DFT results

rev-vdW-DF2 gives the transition state for diffusion of O into the Ru(10-11) surface (1.5 O atoms/nm², between its most stable site on the surface and that up to 2.15 Å deep) a frozen-host vibration frequency of the oxygen atom for the softer of its two modes transverse to the path of 369 1/cm and an O vibrational frequency (higher of two transverse modes, frozen lattice) of 451 1/cm.